DFT results

[r²SCAN] monoclinic hafnium oxide, complex of Y at the Hf position and Sn at the Hf position (YHf–SnHf), charge -1, atom: O with 1 Sn at 1.99 Å, 1 Hf at 2.08 Å and 1 Y at 2.19 Å, 2.0 Å from the defect: Bader charge of O (ground state) = -1.31 e, change in the Bader charge of O (from the perfect crystal) = -0.02 e
[r²SCAN] monoclinic zirconia (P21/c), complex of the O self-interstitial and Nb at the Zr position (O_i–Nb_Zr), charge -1, atom: O with 1 Nb at 2.01 Å, 2 Zr at 2.18 to 2.25 Å and 5 O at 2.30 to 2.59 Å, part of the defect: Bader charge of O (ground state) = -1.21 e
[r²SCAN on r²SCAN+rVV10 geometries] α-cristobalite SiO2(101) surface with 4.9 single silanol groups per nm², surface O atom (bonded to Si, and to Sb of the adsorbate; 0.4 Å below the adsorbate-free surface's top heavy atom) beside the adsorbed product of the step O-Sb(OEt)2* + H → O-Sb(OEt)(OCHMe)* + H2 (earlier: Sb(OEt)3 binds at O-H and loses OEt as EtOH), surface coverage 0.61 nm⁻² (remark: the product may have lower forms): Bader charge of O (ground state) = -1.47 e
[r²SCAN on r²SCAN+rVV10 geometries] chlorinated α-Al2O3(0001) surface holding 5.1 bridging OH and 5.1 terminal Cl per nm², surface O atom (bonded to 3 Al, and to Al of the adsorbate; 2.6 Å below the adsorbate-free surface's top heavy atom; one of 2 alike) beside the adsorbed product of the step O-H* + AlMe2(OiPr) → O-AlMe(OiPr)* + CH4, surface coverage 0.73 nm⁻² (remark: the product may have lower forms): Bader charge of O (ground state) = -1.68 e, Bader charge of O (with the core hole, counting its charge) = -0.97 e, range of the initial-state O 1s shifts over the like atoms (highest less lowest) = 0.28 eV
[r²SCAN on r²SCAN+rVV10 geometries] TiO2(101) (anatase, clean surface), O atom (bonded to C; one of 4 alike) of intact adsorbed W(CO)6, surface coverage 0.86 nm⁻²: Bader charge of O (ground state) = -1.15 e, Bader charge of O (with the core hole, counting its charge) = -0.70 e, adsorbate's gain of Bader electrons with the core hole (which overstates the charge transfer) = 0.08, range of the initial-state O 1s shifts over the like atoms (highest less lowest) = 0.09 eV